{"formula": "Ni3Sn", "sg": "P63/mmc", "case": "(0001) surface, 10.6 Å film", "xc": "DFT-PBE", "work function [eV]": 4.70}
{"formula": "monoclinic Li3Cu2Cl5", "sg": "No. 12", "xc": "DFT-PBEsol", "calculated density [g cm⁻³]": 2.826, "mean NN distance [Å]": 2.306, "length of lattice vector a [Å]": 12.86, "cell length b [Å]": 3.954, "c-axis lattice parameter [Å]": 8.999, "β (conventional cell) [degrees]": 123.4}